Computed values

ωB97M-V//r2SCAN+rVV10 gives the reaction O-Mo(NtBu)2(NMe2)* → O-Mo(NtBu)(NMe2)(NH)* + Me2C=CH2 (alkene elimination; following O-H* + Mo(NtBu)2(NMe2)2 → O-Mo(NtBu)2(NMe2)* + HNMe2; the grafted Mo is bonded to one O of the surface) on hydroxylated (101) surface of α-cristobalite SiO₂, 4.9 OH nm⁻², all single silanols (1.63 nm² supercell) (remark: not checked against measurements; a lower path may exist) an activation energy from an intermediate of 2.39 eV, a reverse barrier from an intermediate of 0.91 eV and an overall reaction barrier, maximum energy rise from any state to a subsequent state, including product desorption of 2.39 eV.